{"formula": "bixbyite diindium trioxide", "case": "S_O, net spin 0 μB at charge +6 and 1 μB at charge +5", "xc": "HISS", "remark": "it has rearranged away from the named sites; the same atoms are lower as another defect; one charge is never the lowest (negative U); an unsure charge correction; from an extrapolated curve; such values missed their lab check", "reorganization energy in charge state +5, from the optimized geometry of charge state +6 [eV]": 2.81}
{"formula": "4H-carborundum", "sg": "P6_3mc", "case": "O_i, net spin 1 μB at charge -1 and 0 μB at charge -2, in a metastable form at charge -1", "xc": "DD-r2SCAN", "remark": "one charge is never the lowest (negative U); such values missed their lab check", "reorganization energy in charge state -1, from the optimized geometry of charge state -2 [eV]": 0.52, "Huang–Rhys factor for lattice relaxation after the charge-state change -2 → -1, evaluated in charge state -1": 9.6, "effective phonon frequency ħΩ for charge state -1 in the -1/-2 configuration coordinate diagram [meV]": 49, "reorganization energy in charge state -2, from the optimized geometry of charge state -1 [eV]": 1.03, "Huang–Rhys factor for lattice relaxation after the charge-state change -1 → -2, evaluated in charge state -2": 16, "effective phonon frequency ħΩ for charge state -2 in the -1/-2 configuration coordinate diagram [meV]": 62}
{"formula": "cubic diamond (carbon)", "case": "Ni_C, net spin 1 μB at charge +1 and 2 μB at charge 0", "xc": "DFT-HSE06", "remark": "the spin is unsure; such values missed their lab check", "reorganization energy in charge state +1, from the optimized geometry of charge state 0 [eV]": 0.21, "Huang–Rhys factor for lattice relaxation after the charge-state change 0 → +1, evaluated in charge state +1": 4.5, "effective phonon frequency ħΩ for charge state +1 in the +1/0 configuration coordinate diagram [meV]": 47, "reorganization energy in charge state 0, from the optimized geometry of charge state +1 [eV]": 0.21, "Huang–Rhys factor for lattice relaxation after the charge-state change +1 → 0, evaluated in charge state 0": 4.3, "effective phonon frequency ħΩ for charge state 0 in the +1/0 configuration coordinate diagram [meV]": 48}
{"formula": "Si (elemental silicon)", "case": "Al_Si-V_Si associate, net spin 1 μB at charge 0 and 2 μB at charge -1", "xc": "DFT-HSE06", "remark": "the spin is unsure; such values missed their lab check", "reorganization energy in charge state 0, from the optimized geometry of charge state -1 [eV]": 0.04, "Huang–Rhys factor for lattice relaxation after the charge-state change -1 → 0, evaluated in charge state 0": 4.5, "effective phonon frequency ħΩ for charge state 0 in the 0/-1 configuration coordinate diagram [meV]": 9, "reorganization energy in charge state -1, from the optimized geometry of charge state 0 [eV]": 0.09, "Huang–Rhys factor for lattice relaxation after the charge-state change 0 → -1, evaluated in charge state -1": 7.2, "effective phonon frequency ħΩ for charge state -1 in the 0/-1 configuration coordinate diagram [meV]": 12}
{"formula": "rutile titanium(IV) oxide", "case": "Ag_Ti, net spin 1 μB at charge 0 and 0 μB at charge -1, in a metastable form at charge 0", "xc": "DD-r2SCAN", "remark": "the spin is unsure; depends on the cell's size; such values missed their lab check", "reorganization energy in charge state 0, from the optimized geometry of charge state -1 [eV]": 0.78, "Huang–Rhys factor for lattice relaxation after the charge-state change -1 → 0, evaluated in charge state 0": 12, "effective phonon frequency ħΩ for charge state 0 in the 0/-1 configuration coordinate diagram [meV]": 54, "reorganization energy in charge state -1, from the optimized geometry of charge state 0 [eV]": 0.81, "Huang–Rhys factor for lattice relaxation after the charge-state change 0 → -1, evaluated in charge state -1": 13, "effective phonon frequency ħΩ for charge state -1 in the 0/-1 configuration coordinate diagram [meV]": 56}
{"formula": "wurtzite GaN", "sg": "P63mc", "case": "vacancy of Ga next to interstitial H, net spin 2 μB at charge 0 and 1 μB at charge -1", "xc": "DFT-HSE06", "remark": "the spin is unsure; such values missed their lab check", "reorganization energy in charge state 0, from the optimized geometry of charge state -1 [eV]": 0.50, "Huang–Rhys factor for lattice relaxation after the charge-state change -1 → 0, evaluated in charge state 0": 12, "effective phonon frequency ħΩ for charge state 0 in the 0/-1 configuration coordinate diagram [meV]": 34, "reorganization energy in charge state -1, from the optimized geometry of charge state 0 [eV]": 0.57, "Huang–Rhys factor for lattice relaxation after the charge-state change 0 → -1, evaluated in charge state -1": 13, "effective phonon frequency ħΩ for charge state -1 in the 0/-1 configuration coordinate diagram [meV]": 36}
{"formula": "zircon-type hafnium(IV) silicate", "case": "V_Si, net spin 1 μB at charge -1 and 2 μB at charge -2, in a metastable form at charge -1", "xc": "DD-r2SCAN", "remark": "may be a broken-symmetry spin state; one charge is never the lowest (negative U); the spin is unsure; such values missed their lab check", "reorganization energy in charge state -1, from the optimized geometry of charge state -2 [eV]": 1.60, "Huang–Rhys factor for lattice relaxation after the charge-state change -2 → -1, evaluated in charge state -1": 52, "effective phonon frequency ħΩ for charge state -1 in the -1/-2 configuration coordinate diagram [meV]": 26, "reorganization energy in charge state -2, from the optimized geometry of charge state -1 [eV]": 1.59, "Huang–Rhys factor for lattice relaxation after the charge-state change -1 → -2, evaluated in charge state -2": 50, "effective phonon frequency ħΩ for charge state -2 in the -1/-2 configuration coordinate diagram [meV]": 27}
{"formula": "monoclinic hafnium(IV) oxide", "case": "Sr_Hf, net spin 0 μB at charge 0 and 1 μB at charge -1, in a metastable form at charge -1", "xc": "DFT-r2SCAN", "remark": "one charge is never the lowest (negative U); from an extrapolated curve; such values missed their lab check", "reorganization energy in charge state 0, from the optimized geometry of charge state -1 [eV]": 3.28}
{"formula": "HfZrO4 (hafnium zirconate)", "sg": "Pc", "case": "Pt_Hf, net spin 1 μB at charge +1 and 0 μB at charge 0", "xc": "DFT-r2SCAN", "remark": "from an extrapolated curve; such values missed their lab check", "reorganization energy in charge state +1, from the optimized geometry of charge state 0 [eV]": 0.71, "Huang–Rhys factor for lattice relaxation after the charge-state change 0 → +1, evaluated in charge state +1": 16}
{"formula": "InGaZnO4 (indium gallium zinc oxide)", "sg": "P2/m", "case": "V_O-V_Zn associate, with its cations ordered, on the O site with 2 Ga + 2 Zn neighbours at a mean 1.99 Å, net spin 0 μB at charge +2 and 1 μB at charge +1, in a metastable form at charge +1", "xc": "DFT-HSE06", "remark": "one charge is never the lowest (negative U); from an extrapolated curve; such values missed their lab check", "reorganization energy in charge state +1, from the optimized geometry of charge state +2 [eV]": 1.19, "Huang–Rhys factor for lattice relaxation after the charge-state change +2 → +1, evaluated in charge state +1": 49}
{"formula": "alpha-aluminum(III) oxide", "sg": "R-3c", "case": "Ru_i, net spin 2 μB at charge 0 and 1 μB at charge -1", "xc": "DD-r2SCAN", "remark": "the spin is unsure; a lower electronic state was found; one charge is never the lowest (negative U); such values missed their lab check", "reorganization energy in charge state 0, from the optimized geometry of charge state -1 [eV]": 2.64}
{"formula": "β-trisilicon tetranitride", "case": "N_Si, net spin 0 μB at charge -1 and 1 μB at charge -2", "xc": "HISS", "remark": "such values missed their lab check", "reorganization energy in charge state -1, from the optimized geometry of charge state -2 [eV]": 1.30, "Huang–Rhys factor for lattice relaxation after the charge-state change -2 → -1, evaluated in charge state -1": 16, "effective phonon frequency ħΩ for charge state -1 in the -1/-2 configuration coordinate diagram [meV]": 76, "reorganization energy in charge state -2, from the optimized geometry of charge state -1 [eV]": 1.21, "Huang–Rhys factor for lattice relaxation after the charge-state change -1 → -2, evaluated in charge state -2": 15, "effective phonon frequency ħΩ for charge state -2 in the -1/-2 configuration coordinate diagram [meV]": 77}
{"formula": "α-quartz silicon(IV) oxide", "case": "Fe_i, net spin 3 μB at charge +1 and 4 μB at charge 0, in a metastable form at charge 0", "xc": "HISS", "remark": "from an extrapolated curve; such values missed their lab check", "reorganization energy in charge state 0, from the optimized geometry of charge state +1 [eV]": 2.47, "Huang–Rhys factor for lattice relaxation after the charge-state change +1 → 0, evaluated in charge state 0": 73}
{"formula": "Ge (germanium)", "case": "N_Ge-Si_Ge associate, net spin 0 μB at charge +1 and 1 μB at charge 0", "xc": "DFT-r2SCAN", "remark": "one charge would lose its carrier to a band; from an extrapolated curve; such values missed their lab check", "reorganization energy in charge state +1, from the optimized geometry of charge state 0 [eV]": 0.27, "Huang–Rhys factor for lattice relaxation after the charge-state change 0 → +1, evaluated in charge state +1": 15}
{"formula": "2H-molybdenum(IV) selenide", "case": "Cr_Mo", "xc": "DD-RSH-CAM", "remark": "unreliable, as a larger cell changes the relaxation energy greatly; this method missed its lab check on levels", "reorganisation energy λ for hole capture by a centre of charge -1 [eV]": 0.07}
{"formula": "m-zirconium(IV) oxide", "case": "Hg_Zr, net spin 1 μB at charge -1 and 0 μB at charge -2", "xc": "HISS", "remark": "one charge is never the lowest (negative U); such values missed their lab check", "reorganization energy in charge state -1, from the optimized geometry of charge state -2 [eV]": 1.00, "Huang–Rhys factor for lattice relaxation after the charge-state change -2 → -1, evaluated in charge state -1": 26, "effective phonon frequency ħΩ for charge state -1 in the -1/-2 configuration coordinate diagram [meV]": 32, "reorganization energy in charge state -2, from the optimized geometry of charge state -1 [eV]": 1.17, "Huang–Rhys factor for lattice relaxation after the charge-state change -1 → -2, evaluated in charge state -2": 29, "effective phonon frequency ħΩ for charge state -2 in the -1/-2 configuration coordinate diagram [meV]": 35}
{"formula": "AlN (aluminium nitride)", "case": "Ge_Al, net spin 0 μB at charge +1 and 1 μB at charge 0", "xc": "HISS", "remark": "one charge is never the lowest (negative U); from an extrapolated curve; such values missed their lab check", "reorganization energy in charge state 0, from the optimized geometry of charge state +1 [eV]": 1.50, "Huang–Rhys factor for lattice relaxation after the charge-state change +1 → 0, evaluated in charge state 0": 31}
{"formula": "zinc-blende GaAs", "sg": "F-43m", "case": "interstitial Ni, net spin 1 μB at charge +1 and 0 μB at charge 0, in a metastable form at charge 0", "xc": "DFT-HSE06", "remark": "such values missed their lab check", "reorganization energy in charge state +1, from the optimized geometry of charge state 0 [eV]": 0.23, "reorganization energy in charge state 0, from the optimized geometry of charge state +1 [eV]": 0.61}
{"formula": "Si2N2O (disilicon dinitride oxide)", "sg": "Cmc2_1", "case": "V_N, net spin 0 μB at charge -1 and 1 μB at charge -2", "xc": "DFT-r2SCAN", "remark": "such values missed their lab check", "reorganization energy in charge state -1, from the optimized geometry of charge state -2 [eV]": 0.95, "Huang–Rhys factor for lattice relaxation after the charge-state change -2 → -1, evaluated in charge state -1": 16, "effective phonon frequency ħΩ for charge state -1 in the -1/-2 configuration coordinate diagram [meV]": 50, "reorganization energy in charge state -2, from the optimized geometry of charge state -1 [eV]": 0.88, "Huang–Rhys factor for lattice relaxation after the charge-state change -1 → -2, evaluated in charge state -2": 15, "effective phonon frequency ħΩ for charge state -2 in the -1/-2 configuration coordinate diagram [meV]": 50}